Calculated properties

Dy2O3 (space group Ia-3), vanadium (V, which isn't a vacancy) on Dy's site, on the 24d site with 6 O neighbours at a mean 2.28 Å | DD-RSH-CAM | d_min(V–O), q = -1: 2.20 Å | distance of the V atom from the lattice site, charge -1: 0.03 Å